Computed values

a single Ru adatom on Co(0001) with Ni in a quarter of its top layer by RPBE (remark: the added element's arrangement is assumed) => shortest adatom–Co bond length at the global-minimum site 2.36 Å, height above the topmost atom of the clean surface at the most stable adsorption site 1.78 Å, QTAIM (Bader) charge at the minimum-energy site -0.11 e, absolute Hirshfeld spin moment of the adatom at its most stable site 2.05 μB